Computed values

[r2SCAN+SOC] SrBO2(OH) in P21/c, no. 14: r²SCAN bandgap including SOC = 5.07 eV
[r2SCAN+SOC] HgAlF5 in Immm: r²SCAN bandgap including SOC = 3.34 eV
[r2SCAN+SOC] Ag2SnSiTe4 in Fmm2, no. 42: r²SCAN bandgap including SOC = 0.41 eV
[r2SCAN+SOC] YZr3F15 in C2/c, no. 15: r²SCAN bandgap including SOC = 6.57 eV
[r2SCAN+SOC] TaFeRuAl in F-43m, no. 216: r²SCAN bandgap including SOC = 0.45 eV
[r2SCAN+SOC] BiScO3 in Pnma, no. 62: r²SCAN bandgap including SOC = 2.95 eV
[r2SCAN+SOC] spinel CaY2S4: r²SCAN bandgap including SOC = 2.88 eV
[r2SCAN+SOC] Ag2BiAlS4 in Pmn21, no. 31: r²SCAN bandgap including SOC = 1.20 eV
[r2SCAN+SOC] CsAg2Br2F in P21/m: r²SCAN bandgap including SOC = 1.80 eV
[r2SCAN+SOC] C22H30Cl4N8Pd in P-1, no. 2: r²SCAN bandgap including SOC = 2.23 eV
[r2SCAN+SOC] Na2Cu2ThS4 in C2/m, no. 12: r²SCAN bandgap including SOC = 1.22 eV
[r2SCAN+SOC] Ca3GaN3 in R3m, no. 160: r²SCAN bandgap including SOC = 1.79 eV
[r2SCAN+SOC] Cs2HgSiCl6 in Fm-3m, no. 225: r²SCAN bandgap including SOC = 2.31 eV
[r2SCAN+SOC] Rb2HgSe in Fm-3m, no. 225: r²SCAN bandgap including SOC = 2.12 eV
[r2SCAN+SOC] TiSnO4 in Cm, no. 8: r²SCAN bandgap including SOC = 2.43 eV
[r2SCAN+SOC] PtGaS in P21: r²SCAN bandgap including SOC = 0.34 eV